DD-r²SCANH with spin-orbit coupling run on scheelite-type calcium molybdate (I41/a, no. 88) finished: excess of the least direct gap over the band gap by DD-r2SCANH = 0.00 eV
DD-r²SCANH with spin-orbit coupling run on zinc beryllium telluride ZnBeTe2 (I-42d, no. 122) finished: excess of the least direct gap over the band gap by DD-r2SCANH = 0.09 eV